Simulation summary

Compound	Space group	lab value	Functional	Shear modulus [GPa]	Young's modulus of elasticity [GPa]
zirconium pentatelluride (ZrTe5)	Cmcm	Young's modulus 110 GPa (orthorhombic, single crystal, 298 K, approximate value, flexural mode, vibrating reed)	r²SCAN+rVV10	12	31
Sc2CoP	Amm2	-	DFT (r2SCAN)	69	170
TcFe8	Fmmm	-	DFT (r2SCAN)	63	170
Ti10Sn3Sb3	P-62m	-	DFT (r2SCAN)	43	114
tantalum borate (TaBO4)	I41/amd	-	DFT (r2SCAN)	171	432
Sc6SbSe5	C2/m	-	r²SCAN+rVV10	46	117
Na2ZnSnO4	Pc	-	r²SCAN+rVV10	22	59
YCu2O4	C2/c	-	DFT (r2SCAN)	71	188
Sc5N4	R-3m	-	r²SCAN+rVV10	89	225
Na2MnCr2O6	C2/m	-	r²SCAN+U	68	169
Cu2GeSe2S	Cmc21	-	r²SCAN+rVV10	32	83
Sc2CuAl3	R-3m	-	DFT (r2SCAN)	72	175